Simulation summary

According to r2SCAN+rVV10, the NbMo3 (110) surface (Fm-3m) has a surface energy of 3.26 J/m2. According to Boltzmann equation in r2SCAN, TlDy3Te2 (C2/m) (temperature: 300) has a mean width of the phonons, as a share of their frequency, at 300 K by the Boltzmann equation in r2SCAN of 0.63 % and a share of the lattice thermal conductivity that is tunnelling between modes at 300 K by the Boltzmann equation in r2SCAN of 3.12 %. According to r2SCAN meta-GGA, Bi3In5O12 (Ia-3d) has a net magnetic moment of 0.00 μB/atom. According to Boltzmann equation in r2SCAN, Y3BiO7 (Cmcm) has a share of the lattice thermal conductivity that is tunnelling between modes at 300 K by the Boltzmann equation in r2SCAN of 19.43 %, a ratio of the lattice thermal conductivity in r2SCAN at 300 K in the best direction to that in the worst of 1.4, a lattice thermal conductivity in r2SCAN at 300 K in the worst direction of 2.47 W/(m K), a mean width of the phonons, as a share of their frequency, in r2SCAN at 300 K of 6.3 % and a mean lattice thermal conductivity at 300 K by the Boltzmann equation in r2SCAN of 2.83 W/(m K). At the r2SCAN meta-GGA level, LiAuSb (F-43m) shows a formation energy of -0.34 eV/atom. At the HSE06 hybrid DFT level, In4SnSe8 (P-4) shows a calculated least direct gap of 1.56 eV and a calculated band gap with spin-orbit coupling of 1.45 eV. At the HSE06 hybrid DFT level, CaZn2O3 (Immm) shows a net magnetic moment of 0.00 μB/atom. At the HSE06 hybrid DFT level, AlSiP3 (Pnma) shows a calculated least direct gap of 1.90 eV.